1. a Si dangling bond (backed by two Si and one Ge) near the interface of nitrided SiO2 on Si0.75Ge0.25(110) strained to Si, 0.9 Å into the Si0.75Ge0.25 from interface 2, total charge 0, reaction: Si• + H2 → Si-H + H: r²SCAN (remark: one path at one site in one model; the released atom ends up bonded, not free; only H's modes are counted; the same calculation in HSE06 missed its lab check) zero-point energy of the transition state minus that of the reactant state, with hydrogen -0.048 eV, ΔE_ZPE‡ (forward, D) -0.034 eV, ΔE_ZPE,rev (H) -0.161 eV, zero-point energy correction to the reverse barrier for deuterium -0.114 eV, zero-point energy contribution to ΔE of reaction, with hydrogen 0.114 eV, reaction ZPE change, products minus reactants, with D 0.080 eV
2. amorphous Ga2O3, Ga atom (bonded to 4 O; to 5 O without the defect; 2.95 Å from the defect) at an O vacancy (charge 0; the missing O was bonded to 3 Ga; nearest metals Ga at 1.3 Å, Ga at 1.7 Å, Ga at 3.0 Å, Ga at 3.2 Å and Ga at 3.3 Å): r²SCAN (remark: such values missed their lab check; a learned potential made the glass; includes a lasting rearrangement of the glass) ⁷¹Ga NMR quadrupolar coupling parameter C_Q 19.1 MHz, quadrupolar asymmetry parameter η_Q 0.21
3. Al1 Rh1 (space group Pm-3m), freestanding 0.44-nm-diameter nanowire oriented along the [111] direction, 6 atoms per unit cell, composition Al3Rh3: PBEsol on rescaled r2SCAN geometries (remark: not checked against measurements) E − E_bulk per atom at 0 K 1.941 eV/atom, effective surface energy γ_eff at 0 K (excess energy per nominal area) 2.61 J m-2
4. bare (110) face of molybdenum, reaction MoCl5 → MoCl4* + Cl* at a full inhibitor layer of pyridine (bound by pyridine → C5H4N* + ½ H2; 4.6 per nm²), less one molecule per cell,, surface cell area 1.54 nm², p = 10 Pa: transition-state theory on optB88-vdW//r2SCAN+rVV10 (remark: not checked against measurements; an upper limit; with estimated vibrations) log10 of the probability of reaction per gas-surface collision at 400 °C -0.1
5. chlorine impurity at the CSL Σ3 (111)[1-10] symmetric tilt boundary in face-centred cubic iridium, solute coverage of one atom per 0.77 nm²: RPBE (remark: the same calculation in r2SCAN missed its lab check) minimum segregation energy over all sites, relative to a substitutional site in bulk Ir (negative if bound) -0.16 eV
6. Pca2_1 Hf0.5Zr0.5O2:(Y,Ga) with 3.12% Y and 3.12% Ga on the cation sublattice and 1.56% charge-compensating V_O on the O sublattice, stress-free, single Hf15Zr15YGaO63 special quasirandom structure, collective polarization reversal through the nonpolar tetragonal intermediate: HSE06 on r2SCAN+rVV10 geometries calculated E_gap (at the transition state) 5.31 eV
7. a-HfO2 with a surface OH coverage of 6.7 per nm², reaction O-H* + HfCpCl3 → O-HfCl3* + CpH (HfCpCl3 = trichloro(cyclopentadienyl)hafnium) at a full inhibitor layer of (dimethylamino)trimethylsilane (bound by SiMe3(NMe2) + H* → SiC3H9* + C2H7N; 2.5 per nm²), less one molecule per cell,, surface cell area 1.19 nm²: optB88-vdW//r2SCAN+rVV10 (remark: not checked against measurements; one patch of a glass that a learned potential made) E_TS relative to the separated reactants -0.33 eV, activation barrier relative to the adsorbed state 1.00 eV, change in transition-state energy due to the inhibitor (inhibited − uninhibited, most favorable site on each) 0.84 eV, energy of the adsorbed products relative to the separated reactants -0.79 eV, E(separated products) − E(separated reactants) -0.64 eV
8. α-Al2O3(0001) (hydroxylated, bridging OH: 15.3 nm⁻²), band of the skeletal bend at C bonded to three C (2 modes per cell) at the reacting site after the step O-H* + Hf(MeCp)2Me(OMe) → O-Hf(MeCp)2(OMe)* + CH4, 1.4 nm² surface cell: PBEsol (remark: not checked against measurements; the product may have lower forms) infrared intensity I_⊥ (per cell, field perpendicular to the surface plane) 9.3 km/mol
9. CH3OH adsorbed on Ru(0001) precovered with 1.9 (EtCp) per nm², 1.59 nm² cell: optB88-vdW//rev-vdW-DF2 (remark: the same calculation in rev-vdW-DF2 missed its lab check on clean surfaces) E_ads (negative if bound) -0.64 eV
10. amorphous InGaZnO4 of low density (5.24 g/cm³), O atom (bonded to 1 In, 1 Ga and 2 Zn; 3.74 Å from the defect) at an O vacancy (charge +2; the missing O was bonded to 2 In and 2 Zn; nearest metals In at 2.4 Å, Zn at 2.4 Å, Zn at 2.5 Å, In at 2.7 Å and Ga at 3.4 Å): r²SCAN (remark: such values missed their lab check; a learned potential made the glass) nuclear quadrupole coupling constant C_Q of ¹⁷O 3.22 MHz, quadrupolar asymmetry parameter η_Q 0.40
11. otherwise H-terminated Si(110), band of the antisymmetric stretch of H bonded to two Si (one mode per cell) at the reacting site after the step SiH2Cl* → SiH* + HCl(g) (at two bonded surface atoms (Ge-SiH2Cl and Ge-H)), 1.3 nm² surface cell: rev-vdW-DF2 (remark: not checked against measurements; the product may have lower forms) infrared intensity I_⊥ (per cell, field perpendicular to the surface plane) 62 km/mol
12. reaction Al(CH3CH(CH2)CH3)3Cl* + TiCl3* → Al(CH3CH(CH2)CH3)2Cl* + Ti(CH3CH(CH2)CH3)Cl3* on Al-terminated γ-TiAl(110): rev-vdW-DF2 (remark: this method puts whole depositions too far uphill) reaction energy E_rxn, non-interacting separate adsorbates -0.66 eV
13. β-Si3N4, complex of a vacancy on the nitrogen sublattice and a phosphorus-on-silicon substitution, charge +1, spin 1/2, on the N site with 3 Si at a mean 1.74 Å, about C1 symmetry, nucleus: Si with 4 N at 1.72 to 1.75 Å, 2.91 Å from the atom with the most spin: PBEsol on HSE06 geometries (remark: this charge is never the stable one) Voronoi spin population of the atom 0.011 electrons
14. 3C-SiC (space group F-43m), interstitial P, charge +5, no free-carrier scattering, 1e20 defects/cm³: HSE06 (partly with r2SCAN force constants) + T-matrix and Boltzmann transport (remark: the same calculation in r2SCAN missed its lab check on dopants that give free carriers; the defect's scattering is probably a little low; may not be converged in the phonon mesh) 200 K lattice thermal conductivity 418 W m⁻¹ K⁻¹, 400 K lattice thermal conductivity 203 W m⁻¹ K⁻¹, 600 K lattice thermal conductivity 140 W m⁻¹ K⁻¹
15. PdAl (space group P213), interstitial Al: RPBE (remark: the same calculation in r2SCAN missed its lab check on diffusion in compounds; its lowest form is Al on Pd's site plus Pd interstitial) migration energy barrier 0.11 eV, sum of defect formation energy and migration barrier, stoichiometric crystal at 300 °C 3.51 eV
16. AlF(ads) on NiAl(110), mixed Al–Ni termination, supercell area of 0.94 nm²: optB88-vdW//rev-vdW-DF2 (remark: not checked against measurements; the surface itself rearranges) average chemisorption or physisorption energy per adsorbate at 12.8 per nm², negative if bound -2.09 eV
17. H substituting for one Si atom at a depth of 3.0 Å in Si-terminated NiSi2(111), H sits at the side of the vacancy, whose formation is included: RPBE on rescaled rev-vdW-DF2 geometries (remark: the same calculation in rev-vdW-DF2 missed its lab check on pure metals) substitution energy (H taken from gaseous ½ H2, Si returned to solid Si) 1.08 eV, segregation energy relative to the equivalent site 4.6 Å below the surface (negative if this site is favored) -0.05 eV
18. single Br atom on a freestanding h-BN monolayer with one N vacancy, the relaxed defect's two sides differ, and one is called the upper: r2SCAN+rVV10 (remark: barely checked against measurements) E_b (most stable site, vs. free atom, positive when bound) 3.99 eV, energy relative to ½ Br2 (at its deepest site) -2.83 eV, energy relative to an adatom on the pristine sheet (at its deepest site) -3.47 eV
19. amorphous-phase GeO2, reaction Ge-O + H2O → Ge-OH + H-O of one molecule with one Ge-O bond, averaged over 3 representative bonds: PBE0-D3(BJ) on r2SCAN+rVV10 geometries (remark: barely checked against measurements; a learned potential made the glass; probably about 0.2 eV too low, to judge by coupled cluster on molecules; at some sites the attacked bond doesn't fully break; at some sites it includes the molecule's move from another atom, where it may react more easily) activation energy E_a from the lowest-energy pre-reaction state at the bond 1.45 eV
20. CsCl-type YCu, crystal structure from r2SCAN: HSE06 ρλ at constant λ 11.4 ×10⁻¹⁶ Ω m²
21. the gas-phase dissociation SiCpMe3 → SiMe3 + Cp: B2GP-PLYP-D3(BJ)//ωB97X-D3(BJ) (remark: not checked against measurements) 0 K bond dissociation energy 3.26 eV
22. gas-phase dissociation Al(tBu)Cl2 → AlCl2 + tBu: PBE0-D3(BJ)//ωB97X-D3(BJ) (remark: not checked against measurements) 0 K bond dissociation energy 2.80 eV
23. gas-phase reaction RhCp(C2Me2)(CO) → RhCp(CO) + butyne, C2Me2: 2-butyne, butyne: 2-butyne: PBE0-D3(BJ) (remark: not checked against measurements; a ground state's spin is unsure) bond dissociation enthalpy at 298 K 188.6 kJ mol⁻¹, reaction entropy at 298 K and 1 bar 170 J/(mol K)
24. cubic Y2O3 (space group Ia-3), vacancy of Y, charge +1, spin 1, on the Y site with 6 O at a mean 2.28 Å, about C1 symmetry, nucleus: O with 3 Y at 2.15 to 2.23 Å, 3.14 Å from the atom with the most spin: r2SCAN on HSE06 geometries (remark: the state is in doubt; the sign means little, as η is near 1) e²qQ/h for ¹⁷O 1.49 MHz